r2SCAN+U+rVV10 gives monoclinic WNbAl2O4Cl8 [C2/m, no. 12] a bulk modulus K of 46 GPa. r2SCAN predicts that tetragonal MoMn2O5 [I4_1/amd, no. 141] has a bulk modulus K of 101 GPa.